Compound, Symmetry, Case, Method, Remark, Result
monoclinic hafnium oxide, -, "lutetium-aluminum pair (Lu(Hf)–Al(Hf)), charge -1, spin 1/2, about C1 symmetry, nucleus: O with 3 Hf at 2.04 to 2.13 Å, 4.92 Å from the atom with the most spin", PBEsol on HSE06 geometries, "this charge is never the stable one; the sign means little, as η is near 1", ¹⁷O quadrupole coupling constant -0.41 MHz
HZO, "Pc, No. 7", "fluorine-aluminum pair (F(O)–Al(Zr)), polar orthorhombic phase, Hf and Zr in alternate (001) planes, charge +1, spin 1/2, on the O site with 2 Hf and 1 Zr at a mean 2.11 Å, about C1 symmetry, nucleus: O with 2 Zr at 2.00 to 2.25 Å and 1 Hf at 2.13 Å, 2.78 Å from the atom with the most spin", r2SCAN on HSE06 geometries, "a lower, rearranged state exists", ¹⁷O quadrupole coupling constant 1.42 MHz; site spin magnetisation (Voronoi-cell integration) 0.039 electrons